{"compound": "Ga8PAs6Sb", "space_group": "Pmm2", "system": "+1% biaxial strain in the (001) plane", "method": "PBEsol", "unit-cell parameter a [angstrom]": 8.138, "b-axis lattice constant [angstrom]": 8.142, "lattice parameter c [angstrom]": 5.617, "mass per unit volume [g/cm^3]": 5.176, "⟨dNN⟩ [angstrom]": 2.445, "minimum first-shell distance around Ga [angstrom]": 2.378}
{"compound": "scandium oxide", "space_group": "R3m, rhombohedral", "system": "uniaxial strain ε = +2.4% along [112̄0]", "method": "PBEsol", "unit-cell parameter a [angstrom]": 3.372, "lattice parameter c [angstrom]": 18.13, "mass per unit volume [g/cm^3]": 3.778, "⟨dNN⟩ [angstrom]": 2.038, "minimum first-shell distance around Sc [angstrom]": 1.971, "longest Sc bond length in the first coordination shell [angstrom]": 2.280, "measured": "unstrained Sc2O3 (cubic, Ia-3): density = 3.864 g/cm³ (298 K)"}
{"compound": "tantalum disulfide", "system": "ultrathin sheet", "method": "PBE", "unit-cell parameter a [angstrom]": 3.379, "⟨dNN⟩ [angstrom]": 2.481, "out-of-plane distance between the outermost atoms [angstrom]": 3.064, "minimum first-shell distance around Ta [angstrom]": 2.481, "longest Ta bond length in the first coordination shell [angstrom]": 2.481}
{"compound": "ordered MnS₀.₅Se₀.₅", "space_group": "C222, orthorhombic", "method": "PBE", "unit-cell parameter a [angstrom]": 5.570, "b-axis lattice constant [angstrom]": 5.668, "lattice parameter c [angstrom]": 5.667, "mass per unit volume [g/cm^3]": 4.101, "⟨dNN⟩ [angstrom]": 2.410}
{"compound": "ZrTiN2", "space_group": "P4/mmm", "system": "+0.5% uniaxial strain along [001]", "method": "PBE", "unit-cell parameter a [angstrom]": 3.144, "lattice parameter c [angstrom]": 4.452, "mass per unit volume [g/cm^3]": 6.307, "⟨dNN⟩ [angstrom]": 2.223, "minimum first-shell distance around Ti [angstrom]": 2.223, "longest Ti bond length in the first coordination shell [angstrom]": 2.226}
{"compound": "CdMgO₃Sn", "space_group": "P4mm, tetragonal", "system": "at 6 gigapascals", "method": "PBE+D3(BJ)", "unit-cell parameter a [angstrom]": 3.907, "lattice parameter c [angstrom]": 10.23, "mass per unit volume [g/cm^3]": 6.451, "⟨dNN⟩ [angstrom]": 2.103, "minimum first-shell distance around O [angstrom]": 1.955, "longest O bond length in the first coordination shell [angstrom]": 2.287}
{"compound": "YS2VO8", "space_group": "Aem2", "method": "PBE+U", "unit-cell parameter a [angstrom]": 10.59, "b-axis lattice constant [angstrom]": 7.266, "lattice parameter c [angstrom]": 8.188}
{"compound": "platinum disulfide", "space_group": "P3̄m1, trigonal", "method": "PBE+D3(BJ)", "unit-cell parameter a [angstrom]": 3.579, "lattice parameter c [angstrom]": 4.664, "mass per unit volume [g/cm^3]": 8.316, "⟨dNN⟩ [angstrom]": 2.392, "measured": "a = 3.55 Å (CdI2 type), density = 7.66 g/cm³ (298 K)"}
{"compound": "CaMnSSe", "space_group": "Cm, monoclinic", "system": "uniaxial strain ε = +1.6% along [100]", "method": "PBEsol", "unit-cell parameter a [angstrom]": 6.876, "b-axis lattice constant [angstrom]": 3.862, "lattice parameter c [angstrom]": 6.653, "mass per unit volume [g/cm^3]": 4.133, "⟨dNN⟩ [angstrom]": 2.657, "minimum first-shell distance around Se [angstrom]": 2.670}
{"compound": "Cr₃O₈W", "space_group": "Cmmm, orthorhombic", "system": "(001) in-plane biaxial strain of +0.8%", "method": "PBEsol", "unit-cell parameter a [angstrom]": 6.383, "b-axis lattice constant [angstrom]": 6.521, "lattice parameter c [angstrom]": 5.816, "mass per unit volume [g/cm^3]": 6.418, "⟨dNN⟩ [angstrom]": 1.916, "minimum first-shell distance around Cr [angstrom]": 1.898}
{"compound": "WMoN2", "space_group": "P3m1", "method": "PBE", "unit-cell parameter a [angstrom]": 5.733, "lattice parameter c [angstrom]": 5.722, "mass per unit volume [g/cm^3]": 12.55, "⟨dNN⟩ [angstrom]": 2.161, "minimum first-shell distance around N [angstrom]": 2.140, "longest N bond length in the first coordination shell [angstrom]": 2.239}
{"compound": "ordered Hf₀.₇₅Zr₀.₂₅", "space_group": "Pmm2, orthorhombic", "system": "(010) in-plane biaxial strain of +2.4%", "method": "PBEsol", "unit-cell parameter a [angstrom]": 3.245, "b-axis lattice constant [angstrom]": 4.938, "lattice parameter c [angstrom]": 5.614, "mass per unit volume [g/cm^3]": 11.57, "⟨dNN⟩ [angstrom]": 3.096, "minimum first-shell distance around Hf [angstrom]": 3.094}